Within LAK on r²SCAN geometries, an O atom (bonded to 3 Ga; 3.28 Å from the defect) at interstitial H (charge -1; as a hydroxyl; nearest metals Ga at 2.4 Å, Ga at 2.6 Å, Ga at 2.7 Å, Ga at 2.8 Å and Ga at 2.9 Å) in glassy Ga2O3 (remark: such values missed their lab check; a learned potential made the glass; metals trap two of the electrons, and in HSE06 such forms are almost never as stable as charge +1; includes a lasting rearrangement of the glass) is found to have a ¹⁷O NMR quadrupolar coupling parameter C_Q of 3.93 MHz.
Within CCSD(T)//ωB97X-D3(BJ), the gas-phase dissociation InH(NMe3) → In(NMe3) + H (remark: not checked against measurements) is found to have a bond dissociation energy at 0 K of 2.63 eV.